Simulation summary

LiF(100), reaction Li* + F* + NH3(g) → Li vacancy + Li(NH2)(g) + HF(g) at a top Li atom (originally bonded to 5 F), 1.18 nm² cell / HSE06-D3(BJ)//r2SCAN+rVV10 (remark: r2SCAN+rVV10 missed its lab check on which materials etch) / overall reaction energy, normalised to the number of atoms removed 5.84 eV
m-ZrO₂(1̄11) fluorinated to 18.0 F per nm², reaction Zr* + 4 F* + 2 NH3(g) → Zr vacancy + ZrF4(NH3)2(g) at a top Zr atom (originally bonded to 6 F; already out on the surface, 6.4 Å from its lattice site), in a rebuilt form of the surface, 1.33 nm² cell / ωB97M-V//r2SCAN+rVV10 (remark: not checked against measurements; the last uptake includes an O atom's return to its site; the surface has many rebuilt forms, and lower ones may exist; the surface is metastable, as it has a lower form) / overall reaction energy, normalised to the number of atoms removed 0.63 eV
β-ZrF4(100) with one added ZrF4 unit, reaction Zr* + 4 F* + NMe3(g) → ZrF4(NMe3)(g) at the added Zr atom (originally bonded to 6 F), 1.54 nm² cell / r2SCAN+rVV10 (remark: not checked against measurements) / overall reaction energy, normalised to the number of atoms removed 0.80 eV
BaF₂(111), reaction Ba* + 2 F* + 2 SiH4(g) → Ba vacancy + BaH2(g) + 2 SiH3F(g) at a top Ba atom (originally bonded to 7 F), 1.48 nm² cell / rev-vdW-DF2//r2SCAN+rVV10 (remark: r2SCAN+rVV10 missed its lab check on which materials etch) / overall reaction energy, normalised to the number of atoms removed 8.13 eV